| crystal | case | theory | remark | result |
|---|---|---|---|---|
| ferroelectric o-phase (Pca21) Hf0.5Zr0.5O2 (001) layer between two grounded Ti-terminated TiN (111) contacts | 8 cation planes thick, ordered alloy, rock-salt TiN strained to fit the film, abrupt single-domain model, polarization counted from cubic fluorite, with Nb in place of all the outermost cations and 1/2 O added for each outermost cation at its top interface, polarized toward the top interface, at the interface that the polarization points toward | r²SCAN+rVV10 | not checked against measurements; the film reconstructed here | areal density of contacts from the film's O to the electrode's Ti 30.3 per nm²; shortest length of contacts from the film's O to the electrode's Ti 1.97 Å; mean length of contacts from the film's O to the electrode's Ti 2.13 Å; areal density of contacts from the film's Nb to the electrode's Ti 25.2 per nm²; shortest length of contacts from the film's Nb to the electrode's Ti 2.58 Å; mean length of contacts from the film's Nb to the electrode's Ti 3.18 Å |
| wurtzite-type ZnO(0001) capacitor with Ti-terminated TiC(111) electrodes at zero bias | 8 cation planes thick, rock-salt TiC strained to fit the film, single domain, at the interface that the polarization points away from | r²SCAN+rVV10 | not checked against measurements; the electrode is strained by up to 5.7%; an interface reacted | areal density of contacts from the film's O to the electrode's Ti 11.1 per nm²; shortest length of contacts from the film's O to the electrode's Ti 1.95 Å; mean length of contacts from the film's O to the electrode's Ti 1.95 Å; areal density of contacts from the film's Zn to the electrode's Ti 33.3 per nm²; shortest length of contacts from the film's Zn to the electrode's Ti 3.26 Å; mean length of contacts from the film's Zn to the electrode's Ti 3.27 Å |
| shorted capacitor of polar (Pca21) Hf0.5Zr0.5O2 (001) on Ti-ended TiN(111) and under Nb-ended NbN(111) | 8 cation planes thick, ordered alloy, rock-salt TiN and rock-salt NbN strained to fit the film, abrupt single-domain model, polarization counted from cubic fluorite, polarized away from the top interface, at the interface that the polarization points toward | r²SCAN+rVV10 | not checked against measurements; an electrode reconstructed; the film became distorted at an interface; the film reconstructed here | areal density of contacts from the film's O to the electrode's Ti 22.7 per nm²; shortest length of contacts from the film's O to the electrode's Ti 2.09 Å; mean length of contacts from the film's O to the electrode's Ti 2.18 Å; areal density of contacts from the film's Hf to the electrode's Ti 12.6 per nm²; shortest length of contacts from the film's Hf to the electrode's Ti 2.87 Å; mean length of contacts from the film's Hf to the electrode's Ti 3.27 Å |